Simulation summary

r²SCAN with semicore states run on a-InGaZnO (In:Ga:Zn = 1:1:4), O atom (bonded to 4 Zn at 1.88 to 2.02 Å), pristine, quenched model 6 (remark: such values missed their lab check; a learned potential made the glass) finished: quadrupole coupling C_Q of ¹⁷O = 2.58 MHz
LAK on r²SCAN geometries run on amorphous In-Ga-Zn oxide (In:Ga:Zn = 2:1:3), O atom (bonded to 1 In, 1 Ga and 2 Zn; 3.23 Å from the defect) at an O vacancy (charge 0; the missing O was bonded to 3 In and 1 Zn; nearest metals In at 1.9 Å, Zn at 2.3 Å, In at 2.4 Å, In at 2.5 Å and Zn at 2.8 Å) (remark: such values missed their lab check; a learned potential made the glass; it may ionize in a larger cell; the sign means little, as η is near 1) finished: quadrupole coupling C_Q of ¹⁷O = 2.60 MHz
r²SCAN run on indium zinc oxide (amorphous, 1 In per 2 Zn), O atom (bonded to 1 In and 3 Zn; 3.66 Å from the defect) at an O vacancy (charge +2; the missing O was bonded to 2 In and 2 Zn; nearest metals In at 2.4 Å, Zn at 2.5 Å, Zn at 2.7 Å, In at 2.8 Å and Zn at 2.9 Å) (remark: such values missed their lab check; a learned potential made the glass; includes a lasting rearrangement of the glass; the sign means little, as η is near 1) finished: quadrupole coupling C_Q of ¹⁷O = -2.64 MHz, field-gradient asymmetry η = 0.99
HSE06 on r²SCAN geometries run on a-InGaZnO (In:Ga:Zn = 1:4:1), O atom (bonded to 1 In and 3 Ga; 3.71 Å from the defect) at interstitial H (charge +1; as a hydroxyl; nearest metals Ga at 2.3 Å, Zn at 2.3 Å, Ga at 2.4 Å, Ga at 2.5 Å and In at 2.8 Å) (remark: such values missed their lab check; a learned potential made the glass) finished: quadrupole coupling C_Q of ¹⁷O = 1.72 MHz
r²SCAN run on gallium zinc oxide (amorphous, 1 Ga per 1 Zn), O atom (bonded to 2 Ga and 1 Zn; 2.91 Å from the defect) at an O vacancy (charge 0; the missing O was bonded to 1 Ga and 2 Zn; nearest metals Ga at 1.5 Å, Zn at 1.8 Å, Zn at 2.1 Å, Ga at 2.8 Å and Ga at 3.3 Å) (remark: such values missed their lab check; a learned potential made the glass; the sign means little, as η is near 1) finished: quadrupole coupling C_Q of ¹⁷O = 4.32 MHz, field-gradient asymmetry η = 0.90
LAK on r²SCAN geometries run on a-InGaZnO (In:Ga:Zn = 2:1:1), O atom (bonded to 2 In and 1 Ga; to 3 In and 1 Ga without the defect; 2.70 Å from the defect) at an O vacancy holding two H (charge 0; as two H on metals; the missing O was bonded to 3 In; nearest metals In at 1.9 Å, In at 2.1 Å, In at 2.3 Å, In at 3.1 Å and Ga at 3.4 Å) (remark: such values missed their lab check; a learned potential made the glass) finished: quadrupole coupling C_Q of ¹⁷O = 3.47 MHz
LAK on r²SCAN geometries run on amorphous-phase In2O3, O atom (bonded to 3 In; 2.35 Å from the defect) at interstitial H (charge +1; as a hydroxyl; nearest metals In at 2.7 Å, In at 2.7 Å, In at 2.7 Å, In at 3.2 Å and In at 3.8 Å) (remark: such values missed their lab check; a learned potential made the glass; the structure isn't a minimum in HSE06) finished: quadrupole coupling C_Q of ¹⁷O = 4.84 MHz
HSE06 on r²SCAN geometries run on gallium zinc oxide (amorphous, 5 Ga per 1 Zn), O atom (bonded to 2 Ga and 1 Zn; 3.27 Å from the defect) at an O vacancy holding two H (charge 0; as two H on metals; the missing O was bonded to 3 Ga; nearest metals Ga at 1.7 Å, Ga at 1.9 Å, Ga at 2.1 Å, Zn at 2.9 Å and Ga at 3.0 Å) (remark: such values missed their lab check; a learned potential made the glass) finished: quadrupole coupling C_Q of ¹⁷O = 6.23 MHz
LAK on r²SCAN geometries run on indium gallium oxide (amorphous, 1 In per 2 Ga), O atom (bonded to 2 In and 1 Ga at 1.80 to 2.29 Å), pristine, quenched model 6 (remark: such values missed their lab check; a learned potential made the glass) finished: quadrupole coupling C_Q of ¹⁷O = -4.00 MHz
HSE06 on r²SCAN geometries run on amorphous In-Zn oxide (In:Zn = 1:5), O atom (bonded to 4 Zn; 3.04 Å from the defect) at an O vacancy (charge +2; the missing O was bonded to 1 In and 3 Zn; nearest metals Zn at 2.2 Å, In at 2.3 Å, Zn at 2.3 Å, Zn at 2.5 Å and Zn at 3.3 Å) (remark: such values missed their lab check; a learned potential made the glass) finished: quadrupole coupling C_Q of ¹⁷O = 2.46 MHz
r²SCAN with semicore states run on amorphous In-Ga oxide (In:Ga = 1:5), O atom (bonded to 3 Ga at 1.83 to 2.00 Å), defect-free, quenched sample 3 (remark: such values missed their lab check; a learned potential made the glass) finished: quadrupole coupling C_Q of ¹⁷O = 4.26 MHz
r²SCAN with semicore states run on amorphous Ga2O3, O atom (bonded to 3 Ga at 1.85 to 1.91 Å) (the higher in coupling of 2 such), defect-free, quenched sample 6 (remark: such values missed their lab check; a learned potential made the glass) finished: quadrupole coupling C_Q of ¹⁷O = 6.63 MHz